Calculated properties

WC predicts that beta-SiC ((111) biaxial strain, ε = +3%) has an energy difference ΔE with respect to the unstrained lattice of 31.67 meV per atom and an avg. in-plane stress (+ = tension) of 15.49 GPa.

r²SCAN predicts that PdLaP in P-6m2 (remark: doubtful) has a room-temperature resistivity of 73.3 μΩ-cm.

r²SCAN gives Mg5Pd in P4/mmm an average volume per atom of 20.1 A^3/atom.

BEEF-vdW gives LiGeP in R3m an average volume per atom of 23.6 A^3/atom.

HSE06 predicts that AlTi2 in I4/mcm has a density of states N(E) averaged over approximately EF ± 0.2 eV of 0.631 states/eV per atom.

HSE12s predicts that Ge3Si5 in R3m (-0.8% uniaxial strain along [0001]) has a calculated direct gap Eg,dir of 1.492 eV, an energy difference ΔE with respect to the unstrained lattice of 0.783 meV per atom and a uniaxial normal stress (compression negative) of -1.492 GPa.

HSE06 predicts that CdTe ((110) biaxial strain, ε = +1%) has a calculated band-gap energy of 1.42 eV. When unstrained CdTe (F-43m) is measured, the band gap is 1.49 eV (300 K).

Stillinger-Weber (force field) gives ordered Hg0.4Zn0.6S in R3m a second-order elastic constant C44 of 22.36 GPa, a Voigt-Reuss-Hill Poisson ratio ν_VRH of 0.356, a polycrystalline longitudinal sound velocity of 4.638 km s⁻¹, a shear sound speed (polycrystalline) of 2.195 km s⁻¹ and a θD^el of 263.2 K.

WC predicts that Nb3TiTa2 in R-3m has a calculated band-gap energy of 0.00 eV.

PBEsol gives Ca4Cu4SbAs3 in I4mm (at 20 GPa) an average volume per atom of 16.2 A^3/atom.

HSEsol+SOC predicts that Zn4WTi in P4/mmm has a density of states N(E) averaged over approximately EF ± 0.2 eV of 0.250 states/eV per atom.

PET-OMat-S+D3(BJ) (machine-learned potential) predicts that TiHf4S6Se4 in P3m1 (+1% [1-100] uniaxial strain) (remark: without LO-TO splitting) has a highest optical phonon frequency at Γ of 330 cm^-1.